Simulation summary

crystal  system  theory  remark  ionization potential [eV]
Sb2Se3  two-dimensional structure  PBE+D3(BJ)  -  5.39
MoTe2  sheet, two layers, parallel, Te over Te  HSE06@PBE  -  4.93
GaSe  two-dimensional structure  r2SCAN+D3(BJ)  -  6.06
WSeTe  sheet, two layers, parallel, Te over a hollow  HSE06@PBE  doubtful  5.42
MoSe2  two-dimensional structure, 2L, parallel, top-layer Se over bottom-layer Mo  PBE+D3(BJ)  doubtful  5.05
InS  sheet, two layers, turned 180°, S over S  r2SCAN+rVV10  -  6.48
CdBr2  sheet, two layers, parallel, Br over a deeper Br  DFT (LDA)  -  7.22
WS2  sheet  optB88-vdW  -  5.96